Cd3ZnS3Se [Pm]; DFT-PBEsol; hole eff. mass (directional harmonic avg.): 0.306 m_0
InGa2AlO6 [R3], -1.5% uniaxial strain along [1-100]; PBE+D3(BJ) (remark: doubtful); hole eff. mass (directional harmonic avg.): 1.460 m_0
tetragonal BeZnO2 [I-42d]; DFT-PBE; hole eff. mass (directional harmonic avg.): 1.018 m_0
paraelectric LiNbO3 [R-3c], at 4 GPa; DFT-PBE (remark: doubtful); hole eff. mass (directional harmonic avg.): 1.734 m_0
rhombohedral Li4NCl [R-3m], -1% biaxial strain in the (0001) plane; DFT-PBE (remark: doubtful); hole eff. mass (directional harmonic avg.): 0.979 m_0
rhombohedral AuSbSSe [R3m], at 3 GPa; PBE+D3; hole eff. mass (directional harmonic avg.): 0.512 m_0
orthorhombic Ge2N2O [Cmc21], -3.6% biaxial strain in the (100) plane, other dimensions held; DFT-PBEsol (remark: doubtful); hole eff. mass (directional harmonic avg.): 2.174 m_0; E(ε) − E(0): 22.16 meV/atom
monoclinic ordered Si2.5Ge0.5N4 [Cc], +1% biaxial strain in the (001) plane; DFT-r2SCAN (remark: doubtful); hole eff. mass (directional harmonic avg.): 1.353 m_0
rhombohedral ordered Mg0.5Zn0.5SnO3 [R3]; PBE+D3(BJ); hole eff. mass (directional harmonic avg.): 2.104 m_0
CdMnCl4, sheet; DFT-PBEsol (remark: doubtful); hole eff. mass (directional harmonic avg.): 1.369 m_0
rhombohedral ordered AlAs0.75Sb0.25 [R3m], at 2 GPa; DFT-PBEsol; hole eff. mass (directional harmonic avg.): 0.248 m_0
rhombohedral Li2TaPO6 [R3]; DFT-PBEsol; hole eff. mass (directional harmonic avg.): 2.267 m_0; GH: 136.0 GPa; modulus of elasticity (Hill average): 328.0 GPa; elastic constant C11: 349.1 GPa; elastic constant C12: 53.99 GPa
orthorhombic ordered CuIn0.5Al0.5O2 [Imm2], -3% biaxial strain in the (100) plane, other dimensions held; DFT-PBEsol; hole eff. mass (directional harmonic avg.): 2.682 m_0; mean in-plane stress (negative in compression): -15.59 GPa
orthorhombic ordered In0.2Ga0.6Al0.2N [Imm2]; DFT-PBE; hole eff. mass (directional harmonic avg.): 0.366 m_0
monoclinic ordered TlSn0.5Ge0.5Cl3 [Pm]; DFT-r2SCAN (remark: doubtful); hole eff. mass (directional harmonic avg.): 1.125 m_0
Sn2Ge2SeTe3 [Cm], -0.75% uniaxial strain along [001]; GLLB-SC; hole eff. mass (directional harmonic avg.): 0.265 m_0
orthorhombic ordered Cd0.5Zn0.5Ge2O5 [Amm2]; DFT-r2SCAN (remark: doubtful); hole eff. mass (directional harmonic avg.): 4.769 m_0
cubic RuO4; r²SCAN+rVV10; hole eff. mass (directional harmonic avg.): 3.465 m_0
beta-Ge3N4 [P63/m], +3% uniaxial strain along [0001], other dimensions held; DFT-PBE; hole eff. mass (directional harmonic avg.): 1.480 m_0; E(ε) − E(0): 12.71 meV/atom; uniaxial stress (tension positive): 10.28 GPa
rhombohedral Ga6AlP3As4 [R3m], -1.5% uniaxial strain along [11-20]; AM05; hole eff. mass (directional harmonic avg.): 0.177 m_0
cubic Cs2TiCl6 [Fm-3m], at 6 GPa; DFT-PBE (remark: doubtful); hole eff. mass (directional harmonic avg.): 1.529 m_0
cubic KSrHfBiO6 [F-43m], +2.25% biaxial strain in the (001) plane, other dimensions held; DFT-r2SCAN (remark: doubtful); hole eff. mass (directional harmonic avg.): 1.411 m_0
rhombohedral ScBi2FeO6 [R3], +2.4% uniaxial strain along [0001]; DFT-PBEsol (remark: doubtful); hole eff. mass (directional harmonic avg.): 3.061 m_0
orthorhombic ordered Ga0.75Al0.25P0.75Sb0.25 [Pmm2]; rSCAN; hole eff. mass (directional harmonic avg.): 0.222 m_0
P2Se5 [Fdd2], -2.4% biaxial strain in the (100) plane; DFT-PBEsol; hole eff. mass (directional harmonic avg.): 0.743 m_0; E(ε) − E(0): 3.064 meV/atom; mean in-plane stress (negative in compression): -0.610 GPa
tetragonal ordered GeZr0.5Ti0.5O3 [P4/mmm]; DFT (LDA); hole eff. mass (directional harmonic avg.): 1.543 m_0
tetragonal CaCdHg6S8 [P-42m]; rSCAN; hole eff. mass (directional harmonic avg.): 0.224 m_0
orthorhombic ordered Sn0.25Ge0.25Si0.5O2 [Cmmm], +1.6% biaxial strain in the (001) plane; optB88-vdW; hole eff. mass (directional harmonic avg.): 1.484 m_0
4H-Si [P63/mmc], +3% biaxial strain in the (11-20) plane, other dimensions held; DFT-PBE; hole eff. mass (directional harmonic avg.): 0.252 m_0; E(ε) − E(0): 23.85 meV/atom; mean in-plane stress (negative in compression): 5.930 GPa [expt.: unstrained Si (Fd-3m): hole mass = 0.49 m_e (300 K)]
tetragonal Bi2ScAlO6 [P4/mmm]; DFT-PBEsol (remark: doubtful); hole eff. mass (directional harmonic avg.): 1.504 m_0
GaScO3 [C2/m], on the lattice of GaAlO3; DFT-PBE; hole eff. mass (directional harmonic avg.): 1.843 m_0
monoclinic ordered Ge0.5Si0.5O2 [Cc]; DFT-r2SCAN (remark: doubtful); hole eff. mass (directional harmonic avg.): 7.268 m_0